Simulation summary

Crystal & System & Method & Remark & Result \\
\hline
methylated amorphous SiO2 (a model of SiOCH), with 2.8 Si-CH3 and 1.4 OH per nm² & HfCl4 adsorbed on a full inhibitor layer of butylphosphonic acid (bound by BuPO3H2 + OH* → PC4H10O3* + H2O; 0.7 per nm²), 1.45 nm² cell & transition-state theory on r2SCAN+rVV10 & not checked against measurements; one patch of a glass that a learned potential made; the slab may have a lower form; with estimated vibrations & activation energy for molecular desorption from the Arrhenius equation at 250 °C 1.67 eV; log10 A (s⁻¹), molecular desorption, 250 °C 17.5; log10 of the molecular desorption rate constant in s⁻¹ at 150 °C -2.5; log10 of the molecular desorption rate constant in s⁻¹ at 250 °C 1.4; log10 of the molecular desorption rate constant in s⁻¹ at 350 °C 3.9 \\
NH$_2$/NH-terminated amorphous Si$_3$N$_4$ (4.3 NH$_2$/nm², 4.3 NH/nm²) & bis(cyclopentadienyl)ruthenium adsorbed on a full inhibitor layer of butanal (bound by butanal → C4H8O*; 0.9 per nm²), 1.16 nm² cell & transition-state theory on HSE06-D3(BJ)//r2SCAN+rVV10 & not checked against measurements; one patch of a glass that a learned potential made; the slab has a lower form; with estimated vibrations & activation energy for molecular desorption from the Arrhenius equation at 250 °C 0.88 eV; log10 of the molecular desorption rate constant in s⁻¹ at 150 °C 5.8; log10 of the molecular desorption rate constant in s⁻¹ at 250 °C 7.8; log10 of the molecular desorption rate constant in s⁻¹ at 350 °C 9.2 \\
bare Ru(0001) & bis(ethylcyclopentadienyl)ruthenium adsorbed on a full inhibitor layer of 1,2,4-triazole (bound by triazole → C2H3N3*; 3.8 per nm²), 1.57 nm² cell & transition-state theory on r2SCAN+rVV10 & not checked against measurements; with estimated vibrations & activation energy for molecular desorption from the Arrhenius equation at 250 °C 0.78 eV; log10 A (s⁻¹), molecular desorption, 250 °C 18.2; log10 of the molecular desorption rate constant in s⁻¹ at 150 °C 9.0; log10 of the molecular desorption rate constant in s⁻¹ at 250 °C 10.8; log10 of the molecular desorption rate constant in s⁻¹ at 350 °C 12.0 \\